* SnGa$_{12}$Mg$_6$ (R-3): DFT-r2SCAN ħω_p 4.98 eV, rms Fermi velocity ⟨v_F²⟩^(1/2) 7.20 ×10⁵ m/s, figure of merit ρ$_{0λ}$ 15.1 ×10⁻¹⁶ Ω m², lowest plasma frequency ω$_p$ 4.77 eV, plasma frequency along the direction where it is highest 5.08 eV, ρλ along the most favorable axis 14.7 ×10⁻¹⁶ Ω m²
* Al$_2$Hg$_2$Ac (P4/nmm): DFT-r2SCAN ħω_p 4.60 eV, rms Fermi velocity ⟨v_F²⟩^(1/2) 8.05 ×10⁵ m/s, figure of merit ρ$_{0λ}$ 19.6 ×10⁻¹⁶ Ω m², lowest plasma frequency ω$_p$ 3.71 eV, plasma frequency along the direction where it is highest 4.98 eV, ρλ along the most favorable axis 17.1 ×10⁻¹⁶ Ω m²
* GeVS$_2$ (P6$_3$/mmc): DFT-r2SCAN ħω_p 3.90 eV, rms Fermi velocity ⟨v_F²⟩^(1/2) 6.33 ×10⁵ m/s, figure of merit ρ$_{0λ}$ 24.0 ×10⁻¹⁶ Ω m², lowest plasma frequency ω$_p$ 1.95 eV, plasma frequency along the direction where it is highest 4.58 eV, ρλ along the most favorable axis 18.4 ×10⁻¹⁶ Ω m²
* Zn$_6$La$_5$Ba (Cmmm): DFT-r2SCAN ħω_p 3.58 eV, rms Fermi velocity ⟨v_F²⟩^(1/2) 3.90 ×10⁵ m/s, figure of merit ρ$_{0λ}$ 17.2 ×10⁻¹⁶ Ω m², lowest plasma frequency ω$_p$ 3.34 eV, plasma frequency along the direction where it is highest 3.83 eV, ρλ along the most favorable axis 15.7 ×10⁻¹⁶ Ω m²
* Sn$_2$Ag$_4$Ca$_3$ (C2/m): DFT-r2SCAN ħω_p 3.81 eV, rms Fermi velocity ⟨v_F²⟩^(1/2) 4.97 ×10⁵ m/s, figure of merit ρ$_{0λ}$ 18.3 ×10⁻¹⁶ Ω m², lowest plasma frequency ω$_p$ 2.91 eV, plasma frequency along the direction where it is highest 4.56 eV, ρλ along the most favorable axis 12.9 ×10⁻¹⁶ Ω m²
* Ca2NiZn (P21/m): DFT-r2SCAN ħω_p 4.28 eV, rms Fermi velocity ⟨v_F²⟩^(1/2) 5.46 ×10⁵ m/s, figure of merit ρ$_{0λ}$ 15.7 ×10⁻¹⁶ Ω m², lowest plasma frequency ω$_p$ 3.08 eV, plasma frequency along the direction where it is highest 5.51 eV, ρλ along the most favorable axis 10.1 ×10⁻¹⁶ Ω m²
* CuGaRhS4 (P4122): DFT-r2SCAN ħω_p 1.34 eV, rms Fermi velocity ⟨v_F²⟩^(1/2) 1.15 ×10⁵ m/s, figure of merit ρ$_{0λ}$ 32.7 ×10⁻¹⁶ Ω m², lowest plasma frequency ω$_p$ 1.27 eV, plasma frequency along the direction where it is highest 1.38 eV, ρλ along the most favorable axis 31.5 ×10⁻¹⁶ Ω m²
* Au$_2$Pt$_2$La$_5$ (Cmce): DFT-r2SCAN ħω_p 2.20 eV, rms Fermi velocity ⟨v_F²⟩^(1/2) 2.32 ×10⁵ m/s, figure of merit ρ$_{0λ}$ 26.0 ×10⁻¹⁶ Ω m², lowest plasma frequency ω$_p$ 1.95 eV, plasma frequency along the direction where it is highest 2.42 eV, ρλ along the most favorable axis 22.2 ×10⁻¹⁶ Ω m²
* Cu$_2$TiP (I4$_1$/amd): DFT-r2SCAN ħω_p 3.12 eV, rms Fermi velocity ⟨v_F²⟩^(1/2) 3.06 ×10⁵ m/s, figure of merit ρ$_{0λ}$ 17.6 ×10⁻¹⁶ Ω m², lowest plasma frequency ω$_p$ 2.71 eV, plasma frequency along the direction where it is highest 3.31 eV, ρλ along the most favorable axis 15.5 ×10⁻¹⁶ Ω m²
* Ir$_4$NiCo$_4$ (I4/mmm): DFT-r2SCAN ħω_p 2.68 eV, rms Fermi velocity ⟨v_F²⟩^(1/2) 1.88 ×10⁵ m/s, figure of merit ρ$_{0λ}$ 14.2 ×10⁻¹⁶ Ω m², lowest plasma frequency ω$_p$ 2.63 eV, plasma frequency along the direction where it is highest 2.78 eV, ρλ along the most favorable axis 12.7 ×10⁻¹⁶ Ω m²
* Ti4MnAl3 (P4/mmm): DFT-r2SCAN ħω_p 2.68 eV, rms Fermi velocity ⟨v_F²⟩^(1/2) 2.33 ×10⁵ m/s, figure of merit ρ$_{0λ}$ 17.9 ×10⁻¹⁶ Ω m², lowest plasma frequency ω$_p$ 1.78 eV, plasma frequency along the direction where it is highest 3.03 eV, ρλ along the most favorable axis 14.4 ×10⁻¹⁶ Ω m²
* Sc5Rh6Au (Immm): DFT-r2SCAN ħω_p 3.99 eV, rms Fermi velocity ⟨v_F²⟩^(1/2) 5.51 ×10⁵ m/s, figure of merit ρ$_{0λ}$ 18.4 ×10⁻¹⁶ Ω m², lowest plasma frequency ω$_p$ 3.69 eV, plasma frequency along the direction where it is highest 4.15 eV, ρλ along the most favorable axis 16.3 ×10⁻¹⁶ Ω m²
* Ag$_5$SeF$_4$ (I4/m): DFT-r2SCAN ħω_p 1.87 eV, rms Fermi velocity ⟨v_F²⟩^(1/2) 2.07 ×10⁵ m/s, figure of merit ρ$_{0λ}$ 30.6 ×10⁻¹⁶ Ω m², lowest plasma frequency ω$_p$ 1.23 eV, plasma frequency along the direction where it is highest 2.73 eV, ρλ along the most favorable axis 14.7 ×10⁻¹⁶ Ω m²
* GaInIrSr (R3m): DFT-r2SCAN ħω_p 3.83 eV, rms Fermi velocity ⟨v_F²⟩^(1/2) 6.39 ×10⁵ m/s, figure of merit ρ$_{0λ}$ 24.9 ×10⁻¹⁶ Ω m², lowest plasma frequency ω$_p$ 1.99 eV, plasma frequency along the direction where it is highest 4.47 eV, ρλ along the most favorable axis 18.8 ×10⁻¹⁶ Ω m²
* BaCuN (C2/c): DFT-r2SCAN ħω_p 0.31 eV, rms Fermi velocity ⟨v_F²⟩^(1/2) 1.91 ×10⁵ m/s, lowest plasma frequency ω$_p$ 0.22 eV, plasma frequency along the direction where it is highest 0.36 eV, ρλ along the most favorable axis 830 ×10⁻¹⁶ Ω m²
* Al$_3$MnV$_{12}$ (Pmmm): DFT-r2SCAN ħω_p 2.18 eV, rms Fermi velocity ⟨v_F²⟩^(1/2) 1.76 ×10⁵ m/s, figure of merit ρ$_{0λ}$ 20.4 ×10⁻¹⁶ Ω m², lowest plasma frequency ω$_p$ 1.93 eV, plasma frequency along the direction where it is highest 2.32 eV, ρλ along the most favorable axis 18.0 ×10⁻¹⁶ Ω m²
* PtHgO$_2$ (R-3m): DFT-r2SCAN ħω_p 1.83 eV, rms Fermi velocity ⟨v_F²⟩^(1/2) 2.40 ×10⁵ m/s, figure of merit ρ$_{0λ}$ 41.0 ×10⁻¹⁶ Ω m², lowest plasma frequency ω$_p$ 1.17 eV, plasma frequency along the direction where it is highest 2.09 eV, ρλ along the most favorable axis 35.5 ×10⁻¹⁶ Ω m²
* In$_4$Ti$_5$ (I4/mmm): DFT-r2SCAN ħω_p 2.21 eV, rms Fermi velocity ⟨v_F²⟩^(1/2) 2.66 ×10⁵ m/s, figure of merit ρ$_{0λ}$ 29.4 ×10⁻¹⁶ Ω m², lowest plasma frequency ω$_p$ 1.16 eV, plasma frequency along the direction where it is highest 3.47 eV, ρλ along the most favorable axis 12.8 ×10⁻¹⁶ Ω m²
* CuNiYLa (F-43m): DFT-r2SCAN ħω_p 4.55 eV, rms Fermi velocity ⟨v_F²⟩^(1/2) 4.66 ×10⁵ m/s, figure of merit ρ$_{0λ}$ 11.8 ×10⁻¹⁶ Ω m²
* Mg2PdGa (P63/mmc): DFT-r2SCAN ħω_p 5.82 eV, rms Fermi velocity ⟨v_F²⟩^(1/2) 8.95 ×10⁵ m/s, figure of merit ρ$_{0λ}$ 13.8 ×10⁻¹⁶ Ω m², lowest plasma frequency ω$_p$ 3.38 eV, plasma frequency along the direction where it is highest 6.71 eV, ρλ along the most favorable axis 10.9 ×10⁻¹⁶ Ω m²
* In$_2$Au$_3$Ag$_7$ (Cmmm): DFT-r2SCAN ħω_p 6.76 eV, rms Fermi velocity ⟨v_F²⟩^(1/2) 10.9 ×10⁵ m/s, figure of merit ρ$_{0λ}$ 12.4 ×10⁻¹⁶ Ω m², lowest plasma frequency ω$_p$ 6.67 eV, plasma frequency along the direction where it is highest 6.86 eV, ρλ along the most favorable axis 12.2 ×10⁻¹⁶ Ω m²
* Pd$_2$BaSb$_2$ (I4/mmm): r2SCAN+rVV10 ħω_p 3.98 eV, rms Fermi velocity ⟨v_F²⟩^(1/2) 6.31 ×10⁵ m/s, figure of merit ρ$_{0λ}$ 21.0 ×10⁻¹⁶ Ω m², lowest plasma frequency ω$_p$ 3.09 eV, plasma frequency along the direction where it is highest 4.35 eV, ρλ along the most favorable axis 17.2 ×10⁻¹⁶ Ω m²
* LaAuInGa (F-43m): DFT-r2SCAN ħω_p 5.11 eV, rms Fermi velocity ⟨v_F²⟩^(1/2) 7.20 ×10⁵ m/s, figure of merit ρ$_{0λ}$ 14.8 ×10⁻¹⁶ Ω m²
* GaPtRuTi (I-4m2): DFT-r2SCAN ħω_p 4.82 eV, rms Fermi velocity ⟨v_F²⟩^(1/2) 7.08 ×10⁵ m/s, figure of merit ρ$_{0λ}$ 15.1 ×10⁻¹⁶ Ω m², lowest plasma frequency ω$_p$ 1.80 eV, plasma frequency along the direction where it is highest 7.95 eV, ρλ along the most favorable axis 5.60 ×10⁻¹⁶ Ω m²
* GaZnCuRh (F-43m): DFT-r2SCAN ħω_p 7.73 eV, rms Fermi velocity ⟨v_F²⟩^(1/2) 8.81 ×10⁵ m/s, figure of merit ρ$_{0λ}$ 7.55 ×10⁻¹⁶ Ω m²
* Au$_2$Er (I4/mmm): DFT-r2SCAN ħω_p 5.18 eV, rms Fermi velocity ⟨v_F²⟩^(1/2) 8.04 ×10⁵ m/s, figure of merit ρ$_{0λ}$ 15.5 ×10⁻¹⁶ Ω m², lowest plasma frequency ω$_p$ 5.10 eV, plasma frequency along the direction where it is highest 5.35 eV, ρλ along the most favorable axis 13.7 ×10⁻¹⁶ Ω m²
* Ba$_2$CaInTe$_5$ (Cmc2$_1$): r2SCAN+rVV10 ħω_p 1.28 eV, rms Fermi velocity ⟨v_F²⟩^(1/2) 2.09 ×10⁵ m/s, figure of merit ρ$_{0λ}$ 65.8 ×10⁻¹⁶ Ω m², lowest plasma frequency ω$_p$ 1.08 eV, plasma frequency along the direction where it is highest 1.55 eV, ρλ along the most favorable axis 45.0 ×10⁻¹⁶ Ω m²
* PtY$_4$PSe$_2$ (P2/m): DFT-r2SCAN ħω_p 2.70 eV, rms Fermi velocity ⟨v_F²⟩^(1/2) 3.27 ×10⁵ m/s, figure of merit ρ$_{0λ}$ 23.4 ×10⁻¹⁶ Ω m², lowest plasma frequency ω$_p$ 2.24 eV, plasma frequency along the direction where it is highest 2.94 eV, ρλ along the most favorable axis 19.4 ×10⁻¹⁶ Ω m²
* Ga$_9$Pd$_2$Yb$_3$ (Immm): DFT-r2SCAN ħω_p 2.86 eV, rms Fermi velocity ⟨v_F²⟩^(1/2) 3.28 ×10⁵ m/s, figure of merit ρ$_{0λ}$ 21.4 ×10⁻¹⁶ Ω m², lowest plasma frequency ω$_p$ 2.62 eV, plasma frequency along the direction where it is highest 3.24 eV, ρλ along the most favorable axis 17.1 ×10⁻¹⁶ Ω m²
* Zr4CoSi (P4/mcc): DFT-r2SCAN ħω_p 2.54 eV, rms Fermi velocity ⟨v_F²⟩^(1/2) 2.29 ×10⁵ m/s, figure of merit ρ$_{0λ}$ 19.5 ×10⁻¹⁶ Ω m², lowest plasma frequency ω$_p$ 2.26 eV, plasma frequency along the direction where it is highest 3.03 eV, ρλ along the most favorable axis 14.5 ×10⁻¹⁶ Ω m²
* AgPt$_2$Y$_5$ (I4/mcm): DFT-r2SCAN ħω_p 2.22 eV, rms Fermi velocity ⟨v_F²⟩^(1/2) 2.36 ×10⁵ m/s, figure of merit ρ$_{0λ}$ 25.8 ×10⁻¹⁶ Ω m², lowest plasma frequency ω$_p$ 2.17 eV, plasma frequency along the direction where it is highest 2.32 eV, ρλ along the most favorable axis 24.0 ×10⁻¹⁶ Ω m²
* CaLaMg2Ag4 (R-3m): DFT-r2SCAN ħω_p 4.00 eV, rms Fermi velocity ⟨v_F²⟩^(1/2) 5.16 ×10⁵ m/s, figure of merit ρ$_{0λ}$ 17.3 ×10⁻¹⁶ Ω m², lowest plasma frequency ω$_p$ 3.81 eV, plasma frequency along the direction where it is highest 4.36 eV, ρλ along the most favorable axis 14.8 ×10⁻¹⁶ Ω m²